{"formula": "Bi2OF4", "sg": "C2/c", "case": "(110) surface", "xc": "r2SCAN+rVV10", "surface energy [J/m²]": 0.48}
{"formula": "CdIn2Zr2S8", "sg": "Imm2", "case": "(110) surface", "xc": "r2SCAN+rVV10", "surface energy [J/m²]": 0.43}
{"formula": "MoHg7As7P6 (10-14) surface", "sg": "R3", "xc": "r2SCAN+rVV10", "remark": "perhaps lowered by a distortion", "surface energy [J/m²]": 0.38}
{"formula": "Ta2Sn2C", "sg": "P-3m1", "case": "(0001) surface", "xc": "r2SCAN", "surface energy [J/m²]": 0.12}
{"formula": "MnCo2Si2 (10-10) surface", "sg": "P-3m1", "xc": "r2SCAN", "surface energy [J/m²]": 1.77}
{"formula": "inverse spinel NiFe2O4", "sg": "Imma", "case": "(001) surface", "xc": "r2SCAN", "remark": "may be polar", "surface energy [J/m²]": 1.52}
{"formula": "Cs2As3", "sg": "Fddd", "case": "(201) surface", "xc": "r2SCAN", "surface energy [J/m²]": 0.18}
{"formula": "CaAlSbTe (20-21) surface", "sg": "P6_3mc", "xc": "r2SCAN+rVV10", "remark": "may be polar", "surface energy [J/m²]": 0.63}